DFT results

crystal & symmetry & case & method & remark & substitution energy [eV] \\
\hline
tetragonal HfTe & P4/nmm & Bi-for-Hf substitution (Bi_Hf), 1 out of 16 & DFT-LDA & doubtful: it includes the strain energy of another functional's geometry & 2.13 \\
Ba2Au5As3 & C222 & Pb substituting for Au (site 4 of 4), 1 in 15 & DFT-LDA & doubtful: it includes the strain energy of another functional's geometry & 0.38 \\
hexagonal Ni2Ir3La & P6/mmm & Pd-for-Ni substitution (Pd_Ni), 1 out of 12 & r2SCAN+rVV10 & - & 0.23 \\
TaN & P-62m & Ag substituting for Ta (3-fold site), 1 in 18 & HSE & - & 5.69 \\
laitakarite (Bi4Se3) & R-3m & W substituting for Bi (3-fold site), 1 in 16 & HSE & doubtful: it includes the strain energy of another functional's geometry & 4.03 \\
Mg2C & Fm-3m & Cd substituting for Mg, 1 in 32 & HSE & doubtful: it includes the strain energy of another functional's geometry & 1.31 \\
tetragonal Zn2CuTa & P4mm & In-for-Zn substitution (In_Zn) (next to 4 Ta and 8 Zn), 1 out of 16 & GGA-PBEsol & - & 0.48 \\
orthorhombic Ti3Si & Cmcm & As-for-Si substitution (As_Si), 1 out of 8 & GGA-PBEsol & - & -0.29 \\
Li2TeI6 & - & Se-for-Te substitution (Se_Te) in a sheet, 1 out of 7 & MACE-MPA-0+D3(BJ) (machine-learned potential) & - & 0.89 \\
tetragonal PdWNb6 & I4/mmm & Mo-for-Nb substitution (Mo_Nb) (next to 12 Nb, 1 Pd and 1 W), 1 out of 24 & HSE & - & -0.03 \\
tetragonal GaRh9W2 & P4/mmm & In-for-Ga substitution (In_Ga), 1 out of 4 & BEEF-vdW & doubtful: it includes the strain energy of another functional's geometry & 0.56 \\
triclinic CdGe2O5 & P-1 & Cu-for-Cd substitution (Cu_Cd), 1 out of 4 & SevenNet-l3i5 (machine-learned potential) & - & 1.96 \\
tetragonal SnZnCu2S4 & I-4 & Ag-for-Zn substitution (Ag_Zn), 1 out of 4 & PET-OMat-S (machine-learned potential) & - & 1.39 \\
A15 AlV3 & - & As-for-Al substitution (As_Al), 1 out of 8 & SevenNet-l3i5 (machine-learned potential) & - & -1.55 \\
monoclinic AlIn2P3 & Pm & Zn-for-Al substitution (Zn_Al) (site 2 of 2), 1 out of 4 & vdW-DF-C09 & doubtful: it includes the strain energy of another functional's geometry & 1.41 \\
auricupride (Cu3Au) & - & Li-for-Cu substitution (Li_Cu), 1 out of 24 & MACE-MPA-0 (machine-learned potential) & - & -0.66 \\